Calculated properties

compound & system & method & smallest B-W spacing around the B solute [Å] & net Bader charge of the B solute [e] & volume of the Voronoi polyhedron around the B solute [Å3] \\
\hline
B at the Σ11 (332)[1-10] symmetric tilt grain boundary in bcc W & most stable site, one solute atom per 0.94 nm² & r²SCAN & 2.16 & -1.13 & 11.3 \\